DFT results

crystal  case  method  remark  log10 of the rate per molecule in s⁻¹ under 100 Pa of the co-reactant (200 °C)  log10 of the rate per molecule in s⁻¹ under 100 Pa of the co-reactant (300 °C)  log10 of the rate per molecule in s⁻¹ under 100 Pa of the co-reactant (400 °C)
gas-phase reaction Zr(OtBu)4 + H2S → Zr(OtBu)3(SH) + tBuOH  -  transition-state theory on r2SCAN-D4//PBE0-D3(BJ)  not checked against measurements; the saddle lies below the separated products; the barrier from the reactants' complex may be much higher  0.7  0.7  0.6
the gas-phase reaction Fe(Me-amd)3 + H2O → Fe(OH)(Me-amd)2 + HMe-amd  Me-amd: N,N'-dimethylacetamidinato  transition-state theory on PBE0-D3(BJ)  not checked against measurements; the saddle lies below the separated products; a ground state's spin is unsure; the barrier from the reactants' complex may be much higher  1.7  1.7  1.8